DFT results

formula  case  method  unit-cell edge length a [Å]  lattice parameter c [Å]  average of the 3 shortest interatomic distances from the doping site [Å]  volumetric strain based on volume per atom [%]
calcite-type NaNO3  silicon dopant on a nitrogen site (Si(N)), 1/6 substitution  r2SCAN  5.138  16.48  1.560  3.191